Computed values

CuAg (P4/nmm), temperature: 800 by PET-MAD => CTE anisotropy Δα (max − min over a, b and c) between 300 K and 800 K, from MD using a universal MLIP 7.7 10⁻⁶/K